First-principles data

Task: estimate the DFT (r2SCAN) result for low-density a-InGaZnO$_{4}$ (5.24 g/cm³) with interstitial O (charge state q = -1, O with one Zn neighbor at 2.02 Å and In neighbors at 2.27 and 2.27 Å) (remark: a learned potential made the glass).
Answer: Bader charge of that O -1.07 e

Task: estimate the DFT (r2SCAN) result for O at an interstitial site in amorphous In-Ga oxide (In:Ga = 1:1 at. ratio) (charge -1, with O bonded to Ga at 2.03 Å, In at 2.15 Å, Ga at 2.15 Å) (remark: a learned potential made the glass).
Answer: Bader charge of that O -1.00 e

Task: estimate the DFT (r2SCAN) result for oxygen interstitial (O_i) in a-In-Ga-Zn-O with In:Ga:Zn = 2:1:3 (charge -1, with O bonded to In at 2.10 Å, In at 2.13 Å) (remark: a learned potential made the glass).
Answer: Bader charge of that O -0.84 e

Task: estimate the DFT (r2SCAN) result for O at an interstitial site in amorphous In-Ga oxide (In:Ga = 1:5 at. ratio) (charge -1, with O bonded to Ga at 1.95 Å, Ga at 1.98 Å) (remark: a learned potential made the glass).
Answer: Bader charge of that O -0.83 e

Q: What does DFT (r2SCAN) give for O at an interstitial site in amorphous In-Zn oxide (In:Zn = 1:1 at. ratio) (-1 charge state, O coordinated to three In atoms at 2.10, 2.13 and 2.13 Å) (remark: a learned potential made the glass)?
A: The Bader charge of that O is -1.15 e.